Compound	Case	Theory	Remark	Surface formation energy [J/m^2]
hexagonal lithium iodate	(10$\bar{1}$0) slab, 4.7-Å-thick slab	WC	doubtful: it includes the strain energy of another functional's geometry	0.40